Simulation summary

Task: estimate the PET-MAD-S 1.6 (machine-learned potential) result for an atomically thin sheet of In6SSe5 (under an in-plane biaxial strain of +1%).
Answer: ΔE vs. the undeformed cell 1.515 meV atom⁻¹ and mean normal membrane stress (tension positive) 0.683 N/m

Q: What does GFN1-xTB (tight binding) give for a sheet of W3S5Te (+1.5% biaxial strain in its plane)?
A: The ΔE vs. the undeformed cell is 5.104 meV atom⁻¹ and the mean normal membrane stress (tension positive) is 1.756 N/m.

Task: estimate the PBE result for AlGa3Sb4 [P-43m, no. 215] (-1.2% equibiaxial strain in (110)).
Answer: ΔE vs. the undeformed cell 2.831 meV atom⁻¹ and average in-plane stress (σxx + σyy)/2 (tensile > 0) -1.230 GPa

Q: What does PET-OMat-S (machine-learned potential) give for C5Si4Sn [R3m, no. 160] (+1% equibiaxial strain in (10-10))?
A: The ΔE vs. the undeformed cell is 3.107 meV atom⁻¹ and the average in-plane stress (σxx + σyy)/2 (tensile > 0) is 4.298 GPa.

Q: What does Stillinger-Weber (force field) give for Cd4S3Te [Amm2] (+3% biaxial strain in the (010) plane, other dimensions held)?
A: The ΔE vs. the undeformed cell is 19.36 meV atom⁻¹ and the average in-plane stress (σxx + σyy)/2 (tensile > 0) is 3.640 GPa.

Q: What does PBEsol give for InS2Tl-II (applied [0001]–[11-20] shear of +6.75%)?
A: The ΔE vs. the undeformed cell is 9.032 meV atom⁻¹ and the shear stress component is 1.834 GPa.

Task: estimate the PBE result for Si4Sn [Cm, no. 8] (-1% equibiaxial strain in (010)).
Answer: ΔE vs. the undeformed cell 2.420 meV atom⁻¹ and average in-plane stress (σxx + σyy)/2 (tensile > 0) -1.692 GPa

Q: What does Tersoff (force field) give for GeSi [R-3m, no. 166] (-2% equibiaxial strain in (0001))?
A: The ΔE vs. the undeformed cell is 10.97 meV atom⁻¹ and the average in-plane stress (σxx + σyy)/2 (tensile > 0) is -4.235 GPa.